According to r²SCAN, of the electrons alone, at long wavelengths, cesium tetrafluoroaluminate (CsAlF$_{4}$) (space group P$\bar{6}$2m) has an optical refractive index of 1.443 and a birefringence magnitude of 0.023.

At the r²SCAN+rVV10 level, Hf2Ir2GeSe (space group P-4m2) shows a density of 13.04 g/cm^3, an energy relative to competing phases of 217 meV per atom, an E$_{coh}$ of 6.74 eV atom⁻¹ and a density of states at the Fermi energy of 0.05 per eV per atom.

According to r²SCAN+rVV10, from the optical spectrum, ArZrCl$_{3}$ (space group P6$_{3}$/mmc) has a plasma frequency of the Drude term of 2.42 eV.

At the r²SCAN+rVV10 level, Be5Te3Se2 (space group I-4m2) shows a density of 4.82 g/cm^3, an energy relative to competing phases of 34 meV per atom and an E$_{coh}$ of 3.86 eV atom⁻¹.

At the r²SCAN+rVV10 with independent particles and HSE06's gap, at 589 nm level, phosphorus sesquisulfide (P$_{4}$S$_{3}$) (space group R3m) shows a birefringence at 589 nm (if below the direct band gap) of 0.282 and a n at 589 nm (for ħω < direct E$_{g}$) of 2.55.

At the r²SCAN+D4 level, HgF·H$_{2}$O (space group Cmmm) shows a density of 5.96 g/cm^3 and an energy relative to competing phases of 84 meV per atom.

According to r²SCAN+rVV10, BiBa$_{2}$SbI$_{2}$ (space group P$\bar{4}$m2) has a net spin moment of 0.00 μB per atom.

At the DFT (r2SCAN) level, Ir$_{3}$NbZr$_{4}$Sc$_{2}$ (space group P4/mbm) shows a highest Γ-point phonon frequency without LO–TO splitting of 234 cm^-1, a wavenumber of the softest optical phonon of 35 cm^-1 and a frequency of Sc vibrating in phase with its periodic images of 153 cm^-1.